{"formula": "HfSi on GaP(001)", "xc": "DFT-r2SCAN", "interfacial energy [J/m2]": 0.660}
{"formula": "K on BAs(001)", "xc": "DFT-r2SCAN", "interfacial energy [J/m2]": -0.194}
{"formula": "Pt/Cd2SeTe(001) Schottky contact", "xc": "DFT-r2SCAN", "interfacial energy [J/m2]": 0.449}
{"formula": "Os/Si(001) Schottky contact", "xc": "DFT-r2SCAN", "interfacial energy [J/m2]": 1.03}